{"formula": "Ni(CO)4 adsorbed at 3.8 CO nm⁻² precoverage on the Ni-terminated δ-Ni2Si(100) surface (axes b<a<c)", "case": "1.05 nm² cell", "xc": "RPBE//rev-vdW-DF2", "remark": "the same calculation in rev-vdW-DF2 missed its lab check on clean surfaces; the layer rearranges into a higher form than its reference, and a lower one may exist; it may split as it lands", "adsorbate binding energy (negative = attractive) [eV]": -0.29}
{"formula": "CO adsorbed on Al-terminated RuAl(100) precovered with 11.2 CO per nm²", "case": "1.07 nm² cell", "xc": "optB88-vdW//rev-vdW-DF2", "remark": "the same calculation in rev-vdW-DF2 missed its lab check on clean surfaces", "adsorbate binding energy (negative = attractive) [eV]": -0.12}
{"formula": "RuCp2 adsorbed on β-Si3N4(0001) with 6.0 Si-H and 6.0 NH per nm²", "case": "coverage 0.67 per nm², intact", "xc": "r2SCAN+rVV10", "remark": "not checked against measurements", "electronic adsorption energy ΔE_ads, exothermic negative [eV]": -0.61}
{"formula": "Ir(Me-amd)(CO)2 adsorbed on Ir(111) precovered with 6.2 CN per nm²", "case": "1.61 nm² cell, Me-amd: N,N'-dimethylacetamidinate", "xc": "RPBE//rev-vdW-DF2", "remark": "the same calculation in rev-vdW-DF2 missed its lab check on clean surfaces; the layer rearranges into a higher form than its reference, and a lower one may exist; the search may have missed a lower arrangement of the layer", "adsorbate binding energy (negative = attractive) [eV]": -3.01}
{"formula": "Mo(CH2CHCH2)4 on Mo(110) with 11.4 preadsorbed O atoms per nm²", "case": "1.75 nm² cell", "xc": "r2SCAN+rVV10//rev-vdW-DF2", "remark": "the same calculation in rev-vdW-DF2 missed its lab check on clean surfaces; the layer has a lower arrangement that the search missed", "adsorbate binding energy (negative = attractive) [eV]": -1.34}
{"formula": "CH3CH2I adsorbed on Ru(0001) with a precoverage of 9.8 CO nm⁻²", "case": "1.02 nm² cell", "xc": "optB88-vdW//rev-vdW-DF2", "remark": "the same calculation in rev-vdW-DF2 missed its lab check on clean surfaces", "adsorbate binding energy (negative = attractive) [eV]": -1.37, "change in adsorbate binding energy from the clean surface (positive = weakened, negative = strengthened) [eV]": 0.03}
{"formula": "CH3NCCH2 adsorbate on Ni2Al3(10-11), Al-terminated", "xc": "r2SCAN+rVV10//rev-vdW-DF2", "remark": "the same calculation in rev-vdW-DF2 missed its lab check", "adsorbate binding energy (negative = attractive) [eV]": -3.40, "formation energy (gas-phase references: CH4, NH3, H2) [eV]": 2.29}
{"formula": "CH3CH2OH adsorbed on Rh(111) precovered with 1.3 hfac per nm²", "case": "1.57 nm² cell, hfac: hexafluoroacetylacetonate", "xc": "rev-vdW-DF2", "remark": "this method missed its lab check on clean surfaces", "adsorbate binding energy (negative = attractive) [eV]": -1.22}